Calculated properties

| Compound | Symmetry | Case | Method | Unit-cell parameter a [Å] | Cell parameter along the c axis [Å] | Mass density [g/cm^3] | Mean nearest-neighbour (NN) spacing [Å] | Minimum first-shell distance around Al [Å] | Longest Al bond length in the first coordination shell [Å] |
|---|---|---|---|---|---|---|---|---|---|
| Al2GaP3 | #119 | uniaxially strained by -1.2% along [001] | r2SCAN | 3.883 | 16.18 | 2.950 | 2.362 | 2.361 | 2.365 |